DFT results

An ordered monolayer of the sulfonic acid C4H10O3S (R-SO3H → RSO3* + H*, R = butyl, H* on a surface anion) on bare monoclinic WO3(001) (1.84 molecules per nm², 1 per cell) was studied in rev-vdW-DF2 (remark: not checked against measurements; protons moved, so the layer isn't quite the equation's product), where its grafting energy per molecule from the vapour onto the ungrafted surface (favourable when negative) equals -1.65 eV and its grafting energy per unit area from the vapour onto the ungrafted surface (negative = favourable) equals -3.0 eV/nm².
The reaction Cl* + H* → HCl(g) (recombinative desorption) at an atom of a step's edge and the lower terrace's nearest (C-Cl and Si-H) on 4H-polytype SiC, (0001) surface with bilayer steps, remaining dangling bonds terminated by H (2.62 nm² cell) was studied in r²SCAN+rVV10 (remark: this method missed its lab check on barriers), where its activation barrier equals 2.39 eV, its activation energy of the reverse reaction starting from an intermediate equals 0.27 eV and its effective energy barrier including the desorption step (largest climb from any state to any later state) equals 2.45 eV.
The reaction O-H* + HfCp2Cl2 → O-Hf(C5H5)Cl2* + CpH (HfCp2Cl2 = dichlorobis(cyclopentadienyl)hafnium) at a full inhibitor layer of bis(dimethylamino)dimethylsilane (bound by SiMe2(NMe2)2 + H* → SiC4H12N* + C2H7N; 1.7 per nm²) on amorphous HfO2 film surface with an areal OH density of 6.7/nm² (1.19 nm² cell, gas at 10 Pa) was studied in transition-state theory on ωB97M-V//r²SCAN+rVV10 (remark: not checked against measurements; from a constrained structure, not a true saddle; includes a rearrangement of the surface; one patch of a glass that a learned potential made; with estimated vibrations), where its base-10 logarithm of the per-site net rate in s⁻¹ at 150 °C, assuming no competing reactions equals -22.2, its base-10 logarithm of the per-site net rate in s⁻¹ at 250 °C, assuming no competing reactions equals -18.4 and its base-10 logarithm of the per-site net rate in s⁻¹ at 350 °C, assuming no competing reactions equals -15.8.
Within PBEsol (partly with r²SCAN force constants) + T-matrix and Boltzmann transport, germanium substituting for antimony (GeSb) in zinc-blende AlSb (charge -1, no free-carrier scattering, 1e20 defects/cm³) (remark: the same calculation in r2SCAN missed its lab check on dopants that give free carriers; the defect's scattering is probably a little low) is found to have a mean phonon-defect scattering rate τ⁻¹ at a frequency of 0.5 THz of 0.016 ns⁻¹, a mean phonon-defect scattering rate τ⁻¹ at a frequency of 1 THz of 0.34 ns⁻¹, a mean phonon-defect scattering rate τ⁻¹ at a frequency of 1.5 THz of 3.0 ns⁻¹, a mean phonon-defect scattering rate τ⁻¹ at a frequency of 2 THz of 12 ns⁻¹ and a mean phonon-defect scattering rate τ⁻¹ at a frequency of 3 THz of 15 ns⁻¹.
the reaction Mo(PhMe)* → Mo* + PhMe* on Mo(110) was studied in harmonic transition-state theory on rev-vdW-DF2 (remark: this method missed its lab check on barriers), where its log10 k_fwd (s⁻¹) at 200 °C equals 8.7, its log10 k_fwd (s⁻¹) at 300 °C equals 9.5, its log10 k_fwd (s⁻¹) at 400 °C equals 10.0 and its log10(k_rev/s⁻¹) at 300 °C, per site at unit coverages equals 9.1.
Within LAK on r²SCAN geometries, Tl-substituted SiGe (F-43m, 1.56% Tl occupancy on the Ge site, 3.7×10²⁰ cm⁻³) (ordered alloy, periodic array of neutral dopants, at the undoped r2SCAN lattice, no spin-orbit coupling) (remark: not checked against measurements) is found to have an undoped-host L-valley offset EL − Ec of 0.451 eV and a dopant-induced change in the L-valley offset from the conduction band edge of -0.006 eV.
the krypton–zirconium neutral-atom pair in isolation (lowest electronic state found, spin-unrestricted) was studied in scalar-relativistic r²SCAN, where its S² expectation value at an internuclear distance of 0.7 Å equals 0.00, its S² expectation value at an internuclear distance of 0.8 Å equals 0.00, its S² expectation value at an internuclear distance of 0.9 Å equals 0.00, its S² expectation value at an internuclear distance of 1 Å equals 0.00, its S² expectation value at an internuclear distance of 1.1 Å equals 0.00 and its S² expectation value at an internuclear distance of 1.2 Å equals 2.01.
wurtzite GaN with Sc on 58.3% of the cation sites (stress-free, one quasi-random Sc28Ga20N48 cell) was studied in DFT (LDA), where its a-axis lattice parameter equals 3.455 Å and its c-axis lattice constant equals 4.710 Å.
the gas-phase dissociative ionization e⁻ + AlCl(NEtMe) → Al(NEtMe) + Cl⁺ + 2 e⁻ was studied in CCSD(T)//ωB97X-D3(BJ) (remark: not checked against measurements), where its thermochemical threshold at 0 K equals 16.19 eV.
missing O atom with H added, near the boundary of amorphous HfO2 on amorphous In2O3 (6.5 Å into the amorphous In2O3 from interface 1) was studied in DFT-r2SCAN (remark: one site in one model; a lower structure may be missing; the passivant doesn't stay bonded at the defect; a nearby site is lower; a lower state of another sort isn't counted; its depth differs with its charge; not checked against measurements), where its E_bind of H (isolated-atom reference, positive = stable against loss of the atom), EF at the amorphous In2O3 VBM equals 5.00 eV, its energy released on binding a free H atom, with the Fermi level at mid-gap of amorphous In2O3 equals 4.43 eV and its binding energy of H relative to a free H atom (positive if bound), Fermi level at the CBM of amorphous In2O3 equals 3.87 eV.
the gas-phase reaction HfEt4 + H2S → HfEt3(SH) + C2H6 was studied in PBE0-D3(BJ) (remark: not checked against measurements; the barrier from the reactants' complex may be much higher), where its one-step activation enthalpy at 298 K relative to the separated reactants equals -1.9 kJ/mol and its activation entropy at 298 K and 1 bar for a single step, relative to separated reactants equals -169 J/(mol K).
Within HSE06 on r²SCAN geometries, an O atom (bonded to 3 In; 3.79 Å from the defect) at interstitial H (charge -1; as a hydroxyl; nearest metals In at 2.9 Å, In at 2.9 Å, In at 2.9 Å, In at 3.0 Å and In at 3.0 Å) in a-In2O3 (remark: such values missed their lab check; a learned potential made the glass; it may ionize in a larger cell; metals trap two of the electrons, and in HSE06 such forms are almost never as stable as charge +1; includes a lasting rearrangement of the glass) is found to have a NQCC C_Q for ¹⁷O of -5.09 MHz.
Within DFT-HSE06, interstitial H next to interstitial O in zinc-blende SiGe in F-43m (an ordered alloy, charge 0, spin 1/2, about Cs symmetry, nucleus: Si with 4 Ge at 2.40 Å, 5.98 Å from the atom with the most spin) (remark: this charge is never the stable one; the isotropic part lacks core polarization) is found to have an isotropic part of the ²⁹Si hyperfine tensor of -25.9 MHz and an anisotropic ²⁹Si hyperfine constant b (A∥ = a + 2b) of -2.80 MHz.
Within B2GP-PLYP-D3(BJ)//ωB97X-D3(BJ), the reaction CrOF2(g) + e⁻ → CrOF⁺(g) + F(g) + 2e⁻ (remark: not checked against measurements; spin-contaminated) is found to have a thermochemical threshold at 0 K of 14.48 eV.
A Zn atom (neighbours O at 1.89, 1.95, 1.95 and 2.27 Å; nearest metal Ga at 2.85 Å) in low-density amorphous InGaZnO4 (5.24 g/cm³) (defect-free, quenched sample 7) was studied in HSE06 ΔSCF on r²SCAN geometries (remark: not checked against measurements; a learned potential made the glass), where its Zn 2p core-level shift (CLS) from the mean Zn binding energy in the pristine film equals 0.65 eV.
the gas-phase dissociative ionization e⁻ + BOCl2 → BCl2⁺ + O + 2 e⁻ was studied in r²SCAN-D4//ωB97X-D3(BJ) (remark: not checked against measurements), where its thermochemical threshold at 0 K equals 13.35 eV.
Within r²SCAN+rVV10, the reaction Ti-O + NH3 → Ti-NH2 + H-O of one molecule with one Ti-O bond in TiO2 (amorphous) (at one 1.82 Å bond picked as typical, with the attacked Ti bonded to 5 O, and the leaving O to 2 Ti at an angle of 146° to the bond) (remark: a learned potential made the glass; other bonds change too) is found to have a zero-point contribution to the precursor-state energy (referenced to the gas-phase molecule and pristine glass) of 0.19 eV.
Ta in Im-3m (in tension along [211], other stresses relaxed) was studied in DFT-PBEsol, where its Cauchy stress at 1% tensile strain equals 1.91 GPa, its Cauchy stress at 2.5% tensile strain equals 4.57 GPa, its Cauchy stress at 5% tensile strain equals 8.63 GPa, its Cauchy stress at 7.5% tensile strain equals 11.6 GPa, its Cauchy stress at 10% tensile strain equals 12.7 GPa and its Cauchy stress at 12.5% tensile strain equals 14.1 GPa.
A substitutional rhenium dopant (ReC) in cubic diamond (C) was studied in r²SCAN with HSE06 band edges (remark: not converged with the cell's size; spin-orbit coupling matters here, and is left out; less sure for a partly filled d or f shell; the host's gap may be too narrow), where its (1-/0) thermodynamic transition level above the valence band edge equals 3.28 eV and its (1-/0) thermodynamic transition level below the conduction band edge equals 2.02 eV.
the gas-phase dissociation InCl2(OtBu) → InCl2 + OtBu was studied in B2GP-PLYP-D3(BJ)//ωB97X-D3(BJ) (remark: not checked against measurements), where its BDE(0 K) equals 3.11 eV.
Within ωB97M-V//ωB97X-D3(BJ), the gas-phase dissociation SnMe2(OMe) → SnMe2 + OCH3 (remark: not checked against measurements) is found to have a BDE(0 K) of 2.20 eV.
atomic O on the Al-terminated θ-CuAl2(001) surface (the most weakly bound atom of an adsorbed layer of 5.5 O atoms/nm² (4 per cell), with the others left on the surface, most stable site) was studied in rev-vdW-DF2, where its smallest of the three oxygen vibration frequencies in the rigid-lattice approximation equals 358 cm-1, its ν_mid(O) (middle of 3 modes, fixed host) equals 415 cm-1 and its O local vibrational mode (LVM) frequency, highest of three, host frozen equals 484 cm-1.
A Zn atom (with a share of the trapped electrons; neighbours O at 1.94, 2.02 and 2.26 Å; nearest metal Ga at 2.62 Å; 1.51 Å from the defect) at an O vacancy (charge 0; the missing O was bonded to 1 In, 1 Ga and 1 Zn; nearest metals Ga at 1.4 Å, Zn at 1.5 Å, In at 2.8 Å, Ga at 3.3 Å and Zn at 3.5 Å) in amorphous In-Ga-Zn oxide (In:Ga:Zn = 1:1:4) was studied in LAK ΔSCF on r²SCAN geometries (remark: not checked against measurements; a learned potential made the glass), where its Zn 2p core-level shift (CLS) from the mean Zn binding energy in the pristine film equals -0.09 eV.
one Mn atom on free-standing graphene with a hexavacancy (one ring removed) (where it lands) was studied in r²SCAN+rVV10, where its Bader partial charge of manganese equals 1.22 e, its site-projected moment of Mn (Hirshfeld scheme) equals 4.14 μ_B, its total magnetisation equals 3 μ_B and its nearest-neighbour Mn–C distance equals 1.94 Å.